Relaxed structures from a DFT study of the reaction Ti(N(CH3)2)2Cl2* → Ti(N(CH3)2)Cl2* + N(CH3)2* on Al-terminated γ-TiAl(110) precovered with 7.3 Cl per nm²

They can include metastable forms and reference structures, such as a clean host or a free molecule. Learned potentials proposed many of the starting structures, and made any amorphous part.

A slab (Al48Cl10Ti36), relaxed in rev-vdW-DF2 with the first 48 atoms held:
94
Lattice="12.1905 0 0 -4.0635 11.2331 0 0 0 27.5" pbc="T T F"
Al 0 1.404 6
Al 4.064 1.404 6
Al 8.127 1.404 6
Al 0 4.212 6
Al 4.064 4.212 6
Al 8.127 4.212 6
Al 0 7.021 6
Al 4.064 7.021 6
Al 8.127 7.021 6
Al 0 9.829 6
Al 4.064 9.829 6
Al 8.127 9.829 6
Ti 2.032 0 7.404
Ti 6.095 0 7.404
Ti 10.159 0 7.404
Ti 2.032 2.808 7.404
Ti 6.095 2.808 7.404
Ti 10.159 2.808 7.404
Ti -2.032 5.617 7.404
Ti 2.032 5.617 7.404
Ti 6.095 5.617 7.404
Ti -2.032 8.425 7.404
Ti 2.032 8.425 7.404
Ti 6.095 8.425 7.404
Al 0 1.404 8.808
Al 4.064 1.404 8.808
Al 8.127 1.404 8.808
Al 0 4.212 8.808
Al 4.064 4.212 8.808
Al 8.127 4.212 8.808
Al 0 7.021 8.808
Al 4.064 7.021 8.808
Al 8.127 7.021 8.808
Al 0 9.829 8.808
Al 4.064 9.829 8.808
Al 8.127 9.829 8.808
Ti 2.032 0 10.212
Ti 6.095 0 10.212
Ti 10.159 0 10.212
Ti 2.032 2.808 10.212
Ti 6.095 2.808 10.212
Ti 10.159 2.808 10.212
Ti -2.032 5.617 10.212
Ti 2.032 5.617 10.212
Ti 6.095 5.617 10.212
Ti -2.032 8.425 10.212
Ti 2.032 8.425 10.212
Ti 6.095 8.425 10.212
Al 8.116 1.409 11.611
Al -0.017 4.19 11.648
Al 8.141 4.244 11.626
Al -0.008 7.037 11.594
Al 4.071 6.959 11.606
Al 4.046 9.817 11.582
Al 8.135 9.825 11.623
Al 0.016 9.853 11.631
Al 0.008 1.37 11.686
Al 4.065 1.43 11.679
Al 4.068 4.184 11.672
Al 8.144 7.06 11.671
Ti 2.008 5.574 12.922
Ti 2.068 8.389 12.903
Ti 6.099 0.006 13
Ti 10.119 2.781 13.026
Ti 6.143 5.604 13.024
Ti 5.957 8.383 12.993
Ti 6.025 11.146 13.017
Ti 2.137 0.007 13.115
Ti 1.98 2.79 13.06
Ti 6.175 2.865 13.051
Ti -2.024 5.697 13.064
Ti -1.981 8.531 13.054
Al 7.992 9.768 14.242
Al 8.185 1.399 14.33
Al 4.019 9.809 14.31
Al 0.016 6.977 14.365
Al -0.439 1.328 14.502
Al -0.42 4.205 14.481
Al 8.334 4.251 14.475
Al 3.746 7.053 14.462
Cl 6.581 7.125 15.014
Cl 1.873 4.361 15.054
Al 9.048 7.066 15.052
Al 1.096 9.627 15.087
Cl 1.794 1.39 15.174
Cl -1.255 9.807 15.15
Al 5.5 1.144 15.253
Al 5.574 4.337 15.462
Cl 4.181 5.97 16.537
Cl 0.685 7.649 16.493
Cl 4.511 2.659 16.701
Cl 7.448 4.344 16.792
Cl 1.642 10.843 17.057
Cl 9.249 7.348 17.178
